| formula | space group | system | method | remark | result |
|---|---|---|---|---|---|
| Si diffusion along the Σ5 (001) twist grain boundary in bcc W | - | - | PBEsol | the same calculation in r2SCAN missed its lab check | energy difference between substitutional Si and the most stable state of Si there 0.00 eV; ΔE of the Si interstitial or interstitialcy vs. the most stable Si configuration there 0.71 eV |
| excess chlorine atom in a-Ru72B28 | - | in one cell, at the highest saddle of the easiest endless path, with nearby atoms Ru 2.16, Ru 2.16, Ru 2.19, Ru 2.67 Å away | r2SCAN | a learned potential made the glass | imaginary frequency of Cl with host atoms frozen, lowest of three modes 94 cm⁻¹; second-highest of the three vibrational frequencies of Cl in the frozen host 359 cm⁻¹; highest of the three normal-mode frequencies of chlorine in a rigid host 507 cm⁻¹ |
| Rh(CH2CHCH2)(CO)2* + H* -> Rh(CO)2* + CH3CHCH2* on Rh (111) | - | - | harmonic transition-state theory on r2SCAN+rVV10//rev-vdW-DF2 | the same calculation in rev-vdW-DF2 missed its lab check on barriers; a ligand is bound by another atom than usual; DFT didn't follow the whole path; the slab's lower magnetic state isn't used | log10 kb (s⁻¹ per site, unit coverages) at 300 °C 5.2 |
| dissociation of Nb(CH3)3Cl2* into Nb(CH3)2Cl2* and CH3* on the Si-terminated NbSi2(10-12) slab precovered by CH3 at 6.5 per nm² | - | 1.53 nm² cell | r2SCAN+rVV10//rev-vdW-DF2 | the same calculation in rev-vdW-DF2 missed its lab check on clean surfaces' barriers; the barrier may be far too high, as the path may not begin at the reactant's lowest pose; the saddle has no imaginary mode on a rigid slab; the surface itself rearranges; the layer rearranges into a higher form than its reference, and a lower one may exist; may include a further rebuilding of the surface | apparent activation energy relative to the gas-phase reactant 1.05 eV |
| O-deficient site (V_O) with added N close to the a-ZrO2/a-SiO2 interface | - | 0.3 Å into the amorphous ZrO2 from interface 1 | r2SCAN | one site in one model; shallow levels aren't counted; the defect moves or rebonds away from this site; includes a wider rearrangement of the stack; a charge that is stable in HSE06 wasn't tried in r2SCAN | stable charge state q at EF = EV (amorphous ZrO2) 2 e; q at EF = E_CBM of amorphous ZrO2 -1 e |
| CHF3 adsorbed on amorphous HfO2 (F: 6.7 nm⁻²) | - | coverage 0.84 per nm², intact | r2SCAN+rVV10 | one small patch, and a learned potential made the glass; the surface is metastable, as it has a lower form | E_def(surface) 0.06 eV; ΔE_def of the adsorbate 0.04 eV; adsorbate-slab interaction energy, excluding deformation energies -0.79 eV; adsorption energy contribution from nonlocal vdW correlation -0.27 eV; change in zero-point energy upon adsorption 0.03 eV; highest harmonic ν̃ of the adsorbate 3169 cm⁻¹ |
| ordered Hf0.5Zr0.5O2 | Pc | Ta substituting for Hf, net spin 0 μB at charge -3 and 1 μB at charge -4 | HSE06 | such energies were too low in their lab check | vertical photoionisation energy for electron release from charge state -4 1.34 eV |
| wurtzite GaN alloyed with Mg and Zr at 16.7% and 16.7% of the cation sites, respectively | - | (0001) film at +2% biaxial strain, one quasi-random Ga32Mg8Zr8N48 cell, uniform polarization reversal through the layered hexagonal structure | r2SCAN+rVV10 | not checked against measurements | energy barrier to polarisation reversal, ΔEb 239.9 meV per formula unit; reaction energy of polarization switching, E_final − E_initial, without dopant rearrangement -0.7 meV per formula unit; half of the polarisation reversal 2P_s along the c-axis 108.5 μC/cm2 |